Crystal  Space group  System  Theory  Calculated band-gap energy [eV]
Nb2RuCo3  R-3m  -1.5% biaxial strain in the (0001) plane  r2SCAN  0.00
Ge2Si3C2  R3m  at 1.5 GPa  r2SCAN  0.00